Simulation summary

crystal	symmetry	case	theory	result
ScZn₂LiO₄	I-42m	on the lattice of LiZn2AlO4	GGA-PBEsol	total (electronic + ionic) dielectric constant 8
PtSn₂S₄Se₂	C2/m	+1% biaxial strain in the (100) plane, other dimensions held	PET-OMat-S+D3(BJ) (machine-learned potential)	strain-induced change in total energy 1.747 meV/atom; average in-plane stress (tensile positive) 1.230 GPa
ZnHgTe₂	P-4m2	-3% biaxial strain in the (001) plane	HSE	calculated direct band gap 0.887 eV
Cu₃K₂CsAs₂	R-3m	-	PBEsol+D3	mh* (harmonic average over directions) 0.517 mₑ; energy of mixing ΔE_mix (reference states: K₃Cu₃As₂ and Cs₃Cu₃As₂, both in space group R-3m) -18.29 meV/atom
AlPt₃	P-6m2	-	HISS	volume per atom 15 A^3/atom
In₂PSb	Cm	-	GGA-PBEsol	bulk modulus K 53 GPa
RuNi2Si3	P4/mmm	on the lattice of RuNi2Ga3	r²SCAN	DOS within ~0.2 eV of EF 0.291 states/eV per atom
Si₃CSn₂	Imm2	-	PET-OMat-S (machine-learned potential)	volume per atom 21 A^3/atom